Q: What does PBEsol on HSE06 geometries give for a titanium interstitial defect in Si (silicon) (charge +2, spin 1, about C3v symmetry, nucleus: Si with 4 Si at 2.35 to 2.36 Å, 4.51 Å from the atom with the most spin, mean of 6 alike) (remark: the isotropic part lacks core polarization)?
A: The A_iso(²⁹Si) is -7.80 MHz and the anisotropic ²⁹Si hyperfine constant b (A∥ = a + 2b) is -0.22 MHz.